Calculations on an osmium-for-zirconium substitution in monoclinic zirconium oxide (most stable configuration of each charge state) with DFT-r2SCAN (remark: the supercell may bias an open shell's anisotropy; not checked against measurements) yield a P_min (q = -1, EF at VBM), lowest principal value of the elastic dipole tensor Pij (P > 0 for expansion) of -5.9 eV, an intermediate principal component of the defect elastic dipole in charge state -1, Fermi energy at the valence-band maximum, positive for a defect that expands the host of 0.4 eV and a largest principal value of the elastic dipole tensor in charge state -1 with the Fermi level at the VBM (positive for lattice expansion) of 4.0 eV.